Simulation summary

DFT (r2SCAN) predicts that the (001) surface of scheelite-type lutetium vanadate (8.2-Å-thick slab) has a mean nearest-neighbour (NN) spacing of 1.810 angstrom, a separation of the film's two opposite outermost atomic planes of 7.284 angstrom and a min. internuclear distance of 1.701 angstrom.
DFT (PBEsol) gives a (110) film of BPC2 (about 11 Å thick ({112} on the underlying tetragonal axes), with Ga for the outermost B) a mean nearest-neighbour (NN) spacing of 1.679 angstrom, a thickness between the outermost atoms of 12.41 angstrom and a shortest interatomic distance between a substituted site and the remainder of the film of 2.212 angstrom.
DFT (PBE) predicts that the (11-20) surface of Zn5S3Se2 (R3m) (5.9 Å film) has a mean nearest-neighbour (NN) spacing of 2.327 angstrom, a separation of the film's two opposite outermost atomic planes of 4.353 angstrom and a min. internuclear distance of 2.269 angstrom.
DFT (PBEsol) predicts that the (111) surface of face-centered cubic gold (9.4-Å-thick slab) has a mean nearest-neighbour (NN) spacing of 2.895 angstrom, a separation of the film's two opposite outermost atomic planes of 7.096 angstrom and a min. internuclear distance of 2.887 angstrom.
PBE+D3(BJ) gives a two-dimensional (2D) nanosheet of monoclinic ZrHfS$_{2}$Te$_{2}$ (Pm) (2L) a mean nearest-neighbour (NN) spacing of 2.648 angstrom, a thickness between the outermost atoms of 9.518 angstrom and a mean interlayer d-spacing of 6.261 angstrom.
DFT (PBEsol) predicts that a thin film exposing the (10$\bar{1}$0) face of magnesium monoxide (t ≈ 14 Å, outermost Mg atoms replaced with Ni) has a mean nearest-neighbour (NN) spacing of 1.921 angstrom, a thickness between the outermost atoms of 12.16 angstrom and a shortest interatomic distance between a substituted site and the remainder of the film of 1.794 angstrom.
DFT (PBE) gives the (110) surface of tetragonal CoPtFeMn (P4mm) (6.1-Å-thick slab) a mean nearest-neighbour (NN) spacing of 2.489 angstrom, a separation of the film's two opposite outermost atomic planes of 4.359 angstrom and a min. internuclear distance of 2.326 angstrom.
DFT (PBE) predicts that the (10-10) surface of HfTi2N3 (P-3m1) (10.7 Å film) has a mean nearest-neighbour (NN) spacing of 2.060 angstrom, a separation of the film's two opposite outermost atomic planes of 9.482 angstrom and a min. internuclear distance of 1.963 angstrom.
DFT (PBEsol) gives the (010) surface of orthorhombic sodium bismuth disulfide (Fdd2) (8.7-Å-thick slab) a mean nearest-neighbour (NN) spacing of 2.670 angstrom, a separation of the film's two opposite outermost atomic planes of 5.956 angstrom and a min. internuclear distance of 2.524 angstrom.
DFT (r2SCAN) gives the (001) surface of monoclinic ordered NiGe$_{0.5}$Si$_{0.5}$ (P2$_{1}$/m) (11.3-Å-thick slab) a mean nearest-neighbour (NN) spacing of 2.288 angstrom, a separation of the film's two opposite outermost atomic planes of 10.36 angstrom and a min. internuclear distance of 2.244 angstrom.
DFT (PBEsol) predicts that the (110) surface of Fe2PtNi (Pmmm) (8.5 Å film) has a mean nearest-neighbour (NN) spacing of 2.481 angstrom, a separation of the film's two opposite outermost atomic planes of 6.412 angstrom and a min. internuclear distance of 2.433 angstrom.
DFT (PBE) gives a thin film exposing the (100) face of platinum digermanide (t ≈ 12 Å, outermost Ge atoms replaced with Cu) a mean nearest-neighbour (NN) spacing of 2.441 angstrom, a thickness between the outermost atoms of 10.29 angstrom and a shortest interatomic distance between a substituted site and the remainder of the film of 2.361 angstrom.
DFT (PBEsol) gives the (010) surface of IrNiGeSi (Pmc21) (11.8 Å film) a mean nearest-neighbour (NN) spacing of 2.335 angstrom, a separation of the film's two opposite outermost atomic planes of 10.68 angstrom and a min. internuclear distance of 2.281 angstrom.
DFT (PBEsol) gives the (11$\bar{2}$0) surface of hexagonal ordered NiS$_{0.5}$Se$_{0.5}$ (P$\bar{6}$m2) (3.5-Å-thick slab) a mean nearest-neighbour (NN) spacing of 2.225 angstrom, a separation of the film's two opposite outermost atomic planes of 2.454 angstrom and a min. internuclear distance of 2.182 angstrom.
DFT (PBEsol) predicts that the (10-10) surface of ZnTe (P63mc) (5.0 Å film) has a mean nearest-neighbour (NN) spacing of 2.489 angstrom, a separation of the film's two opposite outermost atomic planes of 4.324 angstrom and a min. internuclear distance of 2.380 angstrom.
DFT (PBE) gives the (11$\bar{2}$0) surface of rhombohedral In$_{2}$MgN$_{2}$ (R$\bar{3}$m) (10.0-Å-thick slab) a mean nearest-neighbour (NN) spacing of 2.172 angstrom, a separation of the film's two opposite outermost atomic planes of 8.698 angstrom and a min. internuclear distance of 2.099 angstrom.